Q: What does hybrid DFT (HSE06) give for F on the O site paired with a Ga-site vacancy in beta-gallium oxide (charge 0, spin 1, on the Ga site with 4 O at a mean 1.84 Å and the O site with 3 Ga at a mean 1.91 Å, about C1 symmetry, nucleus: Ga with 4 O at 1.83 to 1.87 Å, 3.53 Å from the atom with the most spin)?
A: The quadrupole coupling eQVzz/h of ⁶⁹Ga is -22.0 MHz, the field-gradient asymmetry η is 0.15, the net spin on the atom (in its Voronoi cell) is -0.005 electrons, the net s spin on the atom (in its PAW sphere) is -0.003 electrons, the net p spin on the atom (in its PAW sphere) is -0.006 electrons and the net d spin on the atom (in its PAW sphere) is 0.003 electrons.

Task: estimate the PBEsol on HSE06 geometries result for Se on the O site in InGaZnO₄ (IGZO) in P2/m (Ga and Zn ordered in rows, charge +1, spin 1/2, on the O site with 2 Ga and 2 Zn at a mean 2.03 Å, about Cs symmetry, nucleus: Ga with 3 O at 1.81 to 1.88 Å and 1 Se at 2.33 Å, 2.33 Å from the atom with the most spin, mean of 2 alike) (remark: this charge is never the stable one; the sign means little, as η is near 1).
Answer: quadrupole coupling eQVzz/h of ⁶⁹Ga 27.2 MHz

Q: What does hybrid DFT (HSE06) give for Fe on the Ga site paired with a N-site vacancy in hexagonal gallium nitride (charge +3, spin 5/2, about C3v symmetry, nucleus: Ga with 4 N at 1.93 to 1.95 Å, 5.0 Å from the atom with the most spin, mean of 3 alike)?
A: The quadrupole coupling eQVzz/h of ⁶⁹Ga is -8.28 MHz, the field-gradient asymmetry η is 0.75 and the net spin on the atom (in its Voronoi cell) is 0.000 electrons.

Task: estimate the hybrid DFT (HSE06) result for Ga on the Si site paired with N on the O site in α-quartz silica in P3₂21 (charge +1, spin 1/2, about C1 symmetry, nucleus: Ga with 3 O at 1.74 to 2.06 Å and 1 N at 1.95 Å, part of the defect, 1.95 Å from the atom with the most spin).
Answer: quadrupole coupling eQVzz/h of ⁶⁹Ga -58.8 MHz, field-gradient asymmetry η 0.89, net spin on the atom (in its Voronoi cell) -0.005 electrons, net s spin on the atom (in its PAW sphere) -0.005 electrons, net p spin on the atom (in its PAW sphere) -0.007 electrons and net d spin on the atom (in its PAW sphere) 0.004 electrons